Calculations on MoTa3W5 in Imm2, #44 with OFR2 yield a N(E) within ~0.4 eV of EF of 0.493 states/eV per atom.
Calculations on CsHBr2 in I4/mcm, #140 with HSE06 yield a Hill shear modulus of 4.41 GPa, an aggregate Young's modulus Y (VRH) of 11.41 GPa, an elastic stiffness coefficient c11 of 15.01 GPa, an elastic stiffness coefficient c12 of 8.54 GPa, an elastic stiffness coefficient c13 of 5.72 GPa and an elastic stiffness coefficient c33 of 13.57 GPa.